Computed values

crystal; symmetry; system; functional; remark; calculated energy gap [eV]; measured
WTa3O8; Cmmm; -; DFT-PBE; -; 0.00; -
rock-salt NaCl; Fm-3m; -; DFT-r2SCAN; -; 5.80; band gap 8.5 eV (rock-salt, approximate)
CoFe4(001) surface; No. 15; 8.8-Å-thick slab; DFT-r2SCAN; doubtful; 0.00; -
Cr4CdZnS8; No. 216; -; DFT-PBE; -; 0.34; -
CdI2-type tin diselenide; -; atomically thin sheet, 3L; r²SCAN+D3(BJ); -; 0.91; SnSe2 (P-3m1): band gap 1.0 eV (n-type)
HfZrN2; Pmmn; (001) surface, 5.5 Å film; DFT-r2SCAN; -; 0.00; -
orthorhombic tridymite (SiO2); C2221; (110) surface, 4.4 Å film; PBE+D3; -; 5.55; bulk SiO2 (phase not stated): band gap 9.0 eV (300 K)
ordered Mg0.5Cd0.5Se; No. 186; -; HSE06@PBE; -; 2.07; -